DFT results

With HSE06 hybrid DFT, we obtain for chromium replacing titanium (Cr_Ti) in anatase (titanium dioxide) (minimum-energy configuration at every charge state) (remark: not checked against measurements) a relaxation volume (charge -1, Fermi level at the valence band top) of -0.3 Å³ and a relaxation volume (charge -1, Fermi level at the conduction band bottom) of -0.1 Å³.